First-principles data

Calculations on La₃Th₄N₇ (R3, No. 146) with r²SCAN yield a magnetization M of 0.0 μB per atom.
Calculations on NpNbO₆ (R3̄, No. 148) with r²SCAN yield a bulk modulus B0 of 34 GPa.
With the Boltzmann equation for a metal (on r2SCAN's electron-phonon coupling, with PBEsol's spin-orbit correction), we obtain for Sc₅Tl₂O₂ (P4/mmm, No. 123) an electron MFP at 300 K (r²SCAN, incl. SOC correction if any) of 7.6 nm, an intrinsic (phonon-limited) resistivity ρ at 300 K of 47.64 μΩ-cm, a r2SCAN resistivity of a square wire of width 8 nm at 300 K, including any spin-orbit correction of 52.5 μΩ-cm, an electron Drude lifetime τD at T = 300 K from r2SCAN, with spin–orbit correction if any of 25.9 fs, a ρ_max/ρ_min over directions (r2SCAN, SOC-corrected where applicable) of 6.39 and a phonon-limited resistivity at 300 K along the most conductive direction (r2SCAN, with any spin-orbit correction) of 34.25 μΩ-cm.
Calculations on Sc4TiGe2Nb2N10 (P-3m1) with r²SCAN yield a ΔEf of -1.4 eV per atom.
With AMSET without the carriers' screening of phonons (r2SCAN's bands fitted to HSE06's, with spin-orbit coupling), we obtain for Ag₄CdSi₂Te₇ (C2, No. 5) (temperature: 600, bands: hse06, carriers: holes, doping: 19) a p-type Seebeck coefficient S (10¹⁹ cm⁻³, 600 K, AMSET) of 333 uV/K, a (S²σ)_max for hole doping (AMSET, T = 600 K) of 10.5 μW/(cm K²), a p-type PF_max (AMSET, best axis, 600 K) of 13.4 μW/(cm K²), a best-to-worst-axis S²σ ratio at 600 K from AMSET, at the hole concentration that maximises the best-axis S²σ of 2.0 and a ZT_max (p-type, T = 600 K, κph assumed) of 0.45.
Calculations on the CoAl(BO₃)₂ (112̄) surface (P2/c, No. 13) (non-spin-polarized) with r²SCAN yield a specific surface energy of 1.2 J m-2.
With r2SCAN+rVV10, we obtain for the Na₂LuS₂ (0001) surface (P3̄m1, No. 164) a specific surface energy of 0.3 J m-2.
With r²SCAN, we obtain for WNiB₂ (C2/m, No. 12) a magnetization M of 0.0 μB per atom.
With r²SCAN, we obtain for the Sc₃NbB₆ (001) surface (Amm2, No. 38) a specific surface energy of 1.8 J m-2.
Calculations on BaScSi (P4/nmm) with r2SCAN+rVV10 yield a largest atomic magnetic moment of 0.30 μ_B, a spontaneous magnetization of 0.10 T, an absolute spin polarisation at the Fermi level of 14 % and an energy of the lowest non-ferromagnetic order relative to the ferromagnetic state of 15 meV per magnetic atom.
With r²SCAN, we obtain for La₄InO₃ (P6₃/mmc, No. 194) a shear modulus of 40 GPa and a Young's modulus E of 104 GPa.
With Boltzmann equation in r2SCAN, we obtain for Mg₆SiO₈ (Fm3̄m, No. 225) (temperature: 300) a direction-averaged lattice contribution to the thermal conductivity at 300 K from Boltzmann transport theory at the r2SCAN level of 16.97 W/m·K, a κ_lat along the lowest-conductivity axis (T = 300 K, r²SCAN) of 17.0 W/m·K, a ratio of largest to smallest principal lattice thermal conductivity at 300 K from the phonon Boltzmann equation at the r²SCAN level of 1.00, an average phonon linewidth-to-frequency ratio at 300 K from the Boltzmann transport equation with r2SCAN of 1.04 % and a fractional contribution of intermode tunnelling to κph at T = 300 K from the phonon Boltzmann equation in r2SCAN of 4.37 %.
With LDA, we obtain for Sc₈Co₇Rh (Pm3̄m, No. 221) a bulk modulus B0 of 148 GPa.
Calculations on Hf2TiO6 (Pbcn) with r²SCAN (remark: without LO-TO splitting) yield an ω_max(Γ) of 820 cm⁻¹.
Calculations on Ba₃In₂Ge₄ (P31m, No. 157) with r²SCAN yield a shear modulus of 29 GPa and a Young's modulus E of 72 GPa.
Calculations on a (201̄) slab of ZnFeO(PO₄) (Cc, No. 9) with r2SCAN+U (remark: may be polar) yield a specific surface energy of 1.0 J m-2.
With r2SCAN+rVV10, we obtain for MgTiCl₆ (P3̄1m, No. 162) a D_calc of 2.39 g/cc, an E_hull (compound itself excluded from the hull) of 71 meV per atom and a cohesive energy Ec of 3.78 eV per atom.
Calculations on LiSi₂N₃ (Cmc2₁, No. 36) with r²SCAN yield a D_calc of 3.00 g/cc and a cohesive energy Ec of 5.54 eV per atom.
With r²SCAN, we obtain for Po2Te (C2/m) a theoretical Eg of 0.0 eV.
Calculations on Li₂VO₃ (C2/m, No. 12) with r2SCAN+U, quasi-harmonic to first order yield an orientation-averaged CLTE at 300 K calculated with r²SCAN+U of 18.7 ppm/K, a r2SCAN+U Grüneisen parameter γ at 300 K of 1.69 and a r2SCAN+U thermal pressure coefficient at 300 K of 6.05 MPa/K.
With r²SCAN, we obtain for the MnCu₃ (103) surface (P4/mmm, No. 123) a workfunction of 4.5 eV.
With HSE06, we obtain for NaBiTe₂ (R3̄m, No. 166) a theoretical Eg of 1.6 eV.
With r2SCAN+rVV10, we obtain for NaBaTiTaO6 (R3m) a magnetization M of 0.0 μB per atom.
Calculations on CuFe2Se3 (Pnma) with r²SCAN yield a magnetization M of 0.0 μB per atom.
Calculations on Ti₂NbCN₂ (P6₃mc, No. 186) with PBEsol yield an atomic volume of 10 Å³ per atom.
With TASK, we obtain for Ag2CdSnO4 (C2/m) a theoretical Eg,dir^TASK − Eg,fund^TASK of 0.33 eV.
Calculations on cubic Sc2O3 (Ia-3) with r2SCAN0 yield a ΔEf of -4.0 eV per atom. When it is measured, the formation enthalpy is -1906.7 kJ/mol (298 K).
With r2SCAN, at 300 K with vibrations, we obtain for Lu₂FeCo₃ (P4₃32, No. 212) a phonon-corrected volume V at 300 K from the r2SCAN meta-GGA of 15.15 Å³ per atom.
Calculations on Cu₂InAlSe₄ (I4̄, No. 82) with DD-RSH-CAM with spin-orbit coupling yield a theoretical smallest vertical gap relative to the band gap Eg, both from DD-RSH-CAM of 0.00 eV.
With HSE06, with a core hole and no reference, we obtain for CsW6Sb2O24(NO2) (R3) (element: O) a mean O 1s core-level binding energy from HSE06 core-hole calculations of 527.31 eV.
Calculations on Ga₂O₂NCl₅ (P1̄, No. 2) (element: N) with the Bethe-Salpeter equation for an X-ray absorption spectrum (on r2SCAN's bands) yield a σ_abs at the first N K-edge XAS peak (BSE) of 15.62 Mb.
With r²SCAN, we obtain for quaternary Heusler TiVCrAl an atomic volume of 15 Å³ per atom.